First-principles data

compound	symmetry	system	theory	distance from the Bi atom to its nearest neighbour, Se (charge +3) [Å]	displacement of the Bi atom from the lattice site (charge +3) [Å]	distance from the Bi atom to its nearest neighbour, Se (charge +1) [Å]	displacement of the Bi atom from the lattice site (charge +1) [Å]	distance from the Bi atom to its nearest neighbour, As (charge -1) [Å]	displacement of the Bi atom from the lattice site (charge -1) [Å]
arsenic(III) selenide (As2Se3)	C2/m	Bi substitutional on Se, Wyckoff position 4i, 3-fold coordinated by As, average bond length 2.58 Å	DD-RSH-CAM	2.74	1.23	2.70	0.82	2.80	0.46